Calculations on a substitutional silver impurity at the nickel site (Ag<sub>Ni</sub>) (5-fold site) in Sr<sub>2</sub>CuNi<sub>3</sub>Sb<sub>4</sub> (space group C222, no. 21) (1 in every 9 substituted) with DFT (PBEsol) yield a lattice parameter a of 6.351 Å, a unit-cell parameter b of 6.368 Å, a unit cell dimension c of 10.32 Å, a mean dopant-site bond length (CN = 5) of 2.785 Å and a lattice volume change on a per-atom basis of 2.217 %. Calculations on a substitutional germanium impurity at the tin site (Ge<sub>Sn</sub>) (site 2 of 2) in CuSn<sub>2</sub>Sb<sub>3</sub> (space group Cc, no. 9) (1 in every 12 substituted) with r2SCAN meta-GGA yield a lattice parameter a of 7.730 Å, a unit-cell parameter b of 13.38 Å, a unit cell dimension c of 7.735 Å, a mean dopant-site bond length (CN = 4) of 2.713 Å and a lattice volume change on a per-atom basis of -1.069 %. Calculations on a substitutional zinc impurity at the indium site (Zn<sub>In</sub>) (next to 2 In and 10 Ir) in Ir<sub>5</sub>In<sub>3</sub> (space group Cmmm, no. 65) (8.33% Zn-doped) with r2SCAN meta-GGA yield a lattice parameter a of 7.428 Å, a unit-cell parameter b of 8.347 Å, a unit cell dimension c of 4.120 Å, a mean dopant-site bond length (CN = 12) of 2.774 Å and a lattice volume change on a per-atom basis of -1.000 %. Calculations on a substitutional iron impurity at the nickel site (Fe<sub>Ni</sub>) (next to 6 Al, 2 Cu and 6 Ni) in Ni<sub>6</sub>CuAl<sub>5</sub> (space group Immm, no. 71) (8.33% Fe-doped) with DFT (PBEsol) yield a lattice parameter a of 3.996 Å, a unit-cell parameter b of 5.778 Å, a unit cell dimension c of 12.00 Å, a mean dopant-site bond length (CN = 14) of 2.626 Å and a lattice volume change on a per-atom basis of -0.068 %. With r2SCAN+rVV10, we obtain for a substitutional lead impurity at the zirconium site (Pb<sub>Zr</sub>) in CdI2-type ZrTe<sub>2</sub> (5.56% Pb-doped) a lattice parameter a of 4.016 Å, a unit cell dimension c of 6.717 Å, a mean dopant-site bond length (CN = 6) of 3.105 Å and a lattice volume change on a per-atom basis of 1.291 %. Calculations on Ba<sub>2</sub>TiMnSe<sub>6</sub> (space group P-3m1, no. 164) with DFT (PBEsol) yield a lattice parameter a of 6.913 Å, a unit cell dimension c of 5.845 Å, a D<sub>calc</sub> of 5.844 g cm⁻³, an average distance from each atom to its closest neighbor of 2.657 Å and an average distance between Ba and its 12 nearest neighbours of 3.491 Å. Calculations on Sn<sub>2</sub>Te<sub>5</sub> (space group C2/m, no. 12) with HSE06 hybrid DFT yield a lattice parameter a of 14.69 Å, a unit-cell parameter b of 4.297 Å, a unit cell dimension c of 9.819 Å, a D<sub>calc</sub> of 5.668 g cm⁻³, an average distance from each atom to its closest neighbor of 2.852 Å and a lattice angle β of the conventional cell of 124.2 degrees. Calculations on a substitutional cobalt impurity at the platinum site (Co<sub>Pt</sub>) in L12 Pt<sub>3</sub>Sn (1 in every 24 substituted) with r2SCAN meta-GGA yield a lattice parameter a of 4.017 Å, a mean dopant-site bond length (CN = 12) of 2.799 Å and a lattice volume change on a per-atom basis of -0.588 %. Calculations on Y<sub>2</sub>SSe<sub>2</sub> (space group Immm, no. 71) with r2SCAN meta-GGA yield a lattice parameter a of 3.987 Å, a unit-cell parameter b of 5.671 Å and a unit cell dimension c of 12.34 Å. Calculations on a substitutional gallium impurity at the titanium site (Ga<sub>Ti</sub>) in Ti<sub>2</sub>C (space group I4<sub>1</sub>/amd, no. 141) (1 in every 16 substituted) with DFT (PBEsol) yield a lattice parameter a of 6.034 Å, a unit cell dimension c of 8.518 Å, a mean dopant-site bond length (CN = 3) of 2.199 Å and a lattice volume change on a per-atom basis of -0.747 %. With r2SCAN meta-GGA, we obtain for Mg<sub>2</sub>Cd<sub>3</sub>ZnS<sub>6</sub> (space group P3m1, no. 156) a lattice parameter a of 4.050 Å and a unit cell dimension c of 19.85 Å. Calculations on a substitutional phosphorus impurity at the arsenic site (P<sub>As</sub>) in Hf<sub>4</sub>IrAs (space group P4/mcc, no. 124) (1 in every 4 substituted) with r2SCAN meta-GGA yield a lattice parameter a of 6.458 Å, a unit cell dimension c of 5.554 Å, a mean dopant-site bond length (CN = 10) of 2.789 Å and a lattice volume change on a per-atom basis of -0.899 %. Calculations on Ge substituting for Si in Mg3Si2 (space group P4/mbm) (1 in 16) with r2SCAN meta-GGA yield a lattice parameter a of 6.891 Å, a unit cell dimension c of 4.019 Å, an average distance from the dopant site to its nearest neighbor of 2.388 Å and a lattice volume change on a per-atom basis of 0.251 %. With r2SCAN meta-GGA, we obtain for a substitutional indium impurity at the lead site (In<sub>Pb</sub>) (next to 6 Se) in ordered PbSe<sub>0.4</sub>Te<sub>0.6</sub> (space group C2/m, no. 12) (1 in every 15 substituted) a lattice parameter a of 7.804 Å, a unit-cell parameter b of 4.509 Å, a unit cell dimension c of 18.54 Å, a mean dopant-site bond length (CN = 6) of 3.037 Å and a lattice volume change on a per-atom basis of -0.992 %. With r2SCAN meta-GGA, we obtain for a substitutional bismuth impurity at the tantalum site (Bi<sub>Ta</sub>) (next to 4 Ta and 12 V) in HfTa<sub>3</sub>V<sub>8</sub> (space group P3m1, no. 156) (16.7% Bi-doped) a lattice parameter a of 5.108 Å, a unit cell dimension c of 8.182 Å, a mean dopant-site bond length (CN = 16) of 3.041 Å and a lattice volume change on a per-atom basis of 1.473 %. Calculations on a substitutional carbon impurity at the arsenic site (C<sub>As</sub>) in Fr<sub>3</sub>Cu<sub>3</sub>As<sub>2</sub> (space group R-3m, no. 166) (1 in every 8 substituted) with r2SCAN meta-GGA yield a lattice parameter a of 6.480 Å, a unit cell dimension c of 20.78 Å, a mean dopant-site bond length (CN = 3) of 1.858 Å and a lattice volume change on a per-atom basis of -2.084 %.